Compound, Symmetry, Functional, Electric field gradient (EFG) V_zz at zirconium nuclei [×10²¹ V/m²], η_Q(Zr), Magnitude of e²qQ/h at the Zr site [MHz], Highest ν_NQR(Zr) [MHz], Electric field gradient (EFG) V_zz at nitrogen nuclei [×10²¹ V/m²], η_Q(N)
α-ZrNCl, Pmmn, r2SCAN+rVV10, 8.16, 0.38, 34.7, 10.1, 0.55, 0.30